First-principles data

α-cristobalite SiO₂(101) slab bearing 4.9 single silanols (≡Si-OH) per square nanometer of surface, band of the Hf-O stretch of O bonded to Hf and Si (mixed with the O-Si stretch of SiH3 bonded to O; one mode per cell) at the reacting site after the step Hf-O-H* + SiH3(NiPr2) → Hf-O-SiH3* + HNiPr2 (earlier: HfCl4 binds at O-H and loses Cl as HCl, then H2O replaces the grafted group's Cl with OH, releasing HCl (three times)), 1.6 nm² cell | rev-vdW-DF2 (remark: the product may have lower forms) | mean length of the stretching bonds 1.933 Å
β-Si₃N₄(0001) (NH₂: 6.0 nm⁻², NH: 6.0 nm⁻²), band of the antisymmetric Si-N stretch of N bonded to Hf and two Si (one mode per cell) at the reacting site after the step N-H* + Hf(OMe)4 → N-Hf(OMe)3* + MeOH, 1.5 nm² cell | rev-vdW-DF2 (remark: the product may have lower forms) | mean length of the stretching bonds 1.695 Å
Si(001)-2×1 with all other surface sites capped by H, band of the Si-H stretch of SiH bonded to Ge and two Si (one mode per cell) at the reacting site after the step SiH4(g) → SiH3* + H* (at the two atoms of one dimer (bare Si and bare Ge)), 2.4 nm² cell | rev-vdW-DF2 (remark: the product may have lower forms) | mean length of the stretching bonds 1.506 Å
otherwise H-terminated Ge(110), band of the symmetric Ge-H stretch of GeH3 bonded to Ge (one mode per cell) at the reacting site before the step GeH3* → GeH* + H2(g) (at two bonded surface atoms (Ge-GeH3 and Ge-H)), 1.4 nm² cell | r2SCAN+rVV10 | mean length of the stretching bonds 1.531 Å | Cartesian force constant between the bond's two atoms (along the bond) 15.6 eV/Å²